Calculated properties

We ran rev-vdW-DF2 on CH3C(CH)OH(ads) on CoAl(110) with Al/Co termination and found that its intramolecular O–H bond length of the adsorbed species is 0.99 Å.
We ran rev-vdW-DF2 on Br-precovered Mo(110) (5.3 Br per nm²) with adsorbed CH2CH2OH (slab cell with a surface area of 1.12 nm²) (remark: the layer rearranges into a higher form than its reference, and a lower one may exist) and found that its intramolecular O–H bond length of the adsorbed species is 0.98 Å.